{"compound": "clean Ge(100)-p(2×2) surface with asymmetric dimers", "system": "Zr atom (in C6H18N3Zr; bonded to 3 N, and to 2 Ge of the surface) of the adsorbed product of the step Zr(NMe2)4 → Zr(NMe2)3* + NMe2*, coverage 0.78 per nm²", "method": "r2SCAN ΔSCF on r2SCAN+rVV10 geometries", "remark": "its lab check passed, but had no case like this; its calibration, in a metal, may not carry over; the product may have lower forms; less sure, as electrons probably drifted into a level that the hole pulls down; less sure for a transition metal in a compound", "Zr 3d5/2 BE (vs. E_vac of the adsorbate-free surface, one-point calibration to experiment) [eV]": 185.40}
{"compound": "clean (001) face of ZrO2 in the monoclinic phase", "system": "surface Zr atom (bonded to 4 O, and to 2 O of the adsorbate; 0.8 Å below the adsorbate-free surface's top heavy atom) beside reacted acetylacetone (enol) (split into C5H7O2 (on Zr) and H (on O)), coverage 0.93 per nm²", "method": "PBEsol ΔSCF on r2SCAN+rVV10 geometries", "remark": "its lab check passed, but had no case like this; the surface is metastable, as it has a lower form; its calibration, in a metal, may not carry over; other products may be lower; less sure for a transition metal in a compound", "Zr 3d5/2 BE (vs. E_vac of the adsorbate-free surface, one-point calibration to experiment) [eV]": 186.88}